formula & symmetry & method & result \\
\hline
sodium octafluoroprotactinate(V) & Pm$\bar{3}$m, no. 221 & r²SCAN & mean atoms-in-molecules (AIM) charge on Na 0.92 e; mean atoms-in-molecules (AIM) charge on Pa 3.28 e; mean atoms-in-molecules (AIM) charge on F -0.75 e \\
AgNTi$_{2}$ & R$\bar{3}$m, no. 166 & r²SCAN & mean atoms-in-molecules (AIM) charge on Ti 1.43 e; mean atoms-in-molecules (AIM) charge on Ag -0.92 e; mean atoms-in-molecules (AIM) charge on N -1.94 e \\
BaCuAuSn2 & I-4m2 & r²SCAN & mean atoms-in-molecules (AIM) charge on Ba 1.28 e; mean atoms-in-molecules (AIM) charge on Cu -0.20 e; mean atoms-in-molecules (AIM) charge on Au -0.92 e; mean atoms-in-molecules (AIM) charge on Sn -0.08 e \\
K4Ag3Br10 & I4/mmm & r2SCAN+rVV10 & mean atoms-in-molecules (AIM) charge on K 0.88 e; mean atoms-in-molecules (AIM) charge on Ag 0.65 e; mean atoms-in-molecules (AIM) charge on Br -0.55 e \\
BBa$_{2}$ClN$_{2}$ & I4$_{1}$32, no. 214 & r²SCAN & mean atoms-in-molecules (AIM) charge on Ba 1.53 e; mean atoms-in-molecules (AIM) charge on B 2.06 e; mean atoms-in-molecules (AIM) charge on N -2.15 e; mean atoms-in-molecules (AIM) charge on Cl -0.83 e \\
ordered KBa$_{0.5}$Sr$_{0.5}$Br$_{3}$ & P2$_{1}$/c, no. 14 & r2SCAN+rVV10 & mean atoms-in-molecules (AIM) charge on K 0.86 e; mean atoms-in-molecules (AIM) charge on Ba 1.56 e; mean atoms-in-molecules (AIM) charge on Sr 1.59 e; mean atoms-in-molecules (AIM) charge on Br -0.81 e \\
Cl$_{6}$IrRb & R$\bar{3}$m, no. 166 & r2SCAN+rVV10 & mean atoms-in-molecules (AIM) charge on Rb 0.88 e; mean atoms-in-molecules (AIM) charge on Ir 1.39 e; mean atoms-in-molecules (AIM) charge on Cl -0.38 e \\
monoclinic Ga2TeSeS & Cc, no. 9 & r2SCAN+rVV10 & mean atoms-in-molecules (AIM) charge on Ga 1.01 e; mean atoms-in-molecules (AIM) charge on Te -0.40 e; mean atoms-in-molecules (AIM) charge on Se -0.71 e; mean atoms-in-molecules (AIM) charge on S -0.90 e \\
BCTSe & Ama2, no. 40 & r2SCAN+rVV10 & mean atoms-in-molecules (AIM) charge on Ba 1.47 e; mean atoms-in-molecules (AIM) charge on Cu 0.38 e; mean atoms-in-molecules (AIM) charge on Sn 1.22 e; mean atoms-in-molecules (AIM) charge on Se -0.86 e \\
HfZrNi & Fddd & r²SCAN & mean atoms-in-molecules (AIM) charge on Hf 0.72 e; mean atoms-in-molecules (AIM) charge on Zr 0.77 e; mean atoms-in-molecules (AIM) charge on Ni -1.50 e \\
strontium metavanadate & C2/m, no. 12 & r²SCAN & mean atoms-in-molecules (AIM) charge on Sr 1.69 e; mean atoms-in-molecules (AIM) charge on V 2.30 e; mean atoms-in-molecules (AIM) charge on O -1.05 e \\
C$_{13}$H$_{13}$N$_{5}$S & P$\bar{1}$, no. 2 & r2SCAN+rVV10 & mean atoms-in-molecules (AIM) charge on C 0.35 e; mean atoms-in-molecules (AIM) charge on H 0.17 e; mean atoms-in-molecules (AIM) charge on N -1.37 e; mean atoms-in-molecules (AIM) charge on S 0.11 e \\